At the DFT (PBE) level, hexagonal Bi3Ag4Sb [P-6m2, #187] shows a volume of 26.4 Å³ per atom.